- Sr2Au3ZnGa4 (#115): PBEsol volume 20.6 Å³/atom
- C2N2Se (#61), on the lattice of C2N2S: r2SCAN+D3(BJ) mean distance to the nearest neighbour 1.294 Å, mean distance from the Se site to its 2 nearest neighbours 1.849 Å
- La4Al2O (#139), +3.6% shear strain between [110] and [001]: PBEsol density of states within about 0.2 eV of the Fermi level 0.966 states/eV per atom, energy relative to the unstrained cell 0.391 meV/atom, shear stress 0.107 GPa
- La3Ni2O6 (#139), -2.4% biaxial strain in the (001) plane: SevenNet-0 (machine-learned potential) energy relative to the unstrained cell 10.32 meV/atom, mean in-plane stress, positive in tension -5.061 GPa
- ZnMoO4 (#63): PET-OMat-S (machine-learned potential) lowest optical phonon at the zone centre (negative if imaginary) 94.47 cm⁻¹
- ScCr2AlO6 (#146), -0.8% uniaxial strain along [0001]: LDA+U volume 9.5 Å³/atom
- Sr2Zn2As3 (#12), -3.6% biaxial strain in the (001) plane, other dimensions held: N12 energy relative to the unstrained cell 27.70 meV/atom, mean in-plane stress, positive in tension -5.510 GPa
- Na2NbVS4 (#187): LDA electron effective mass 0.83 m_e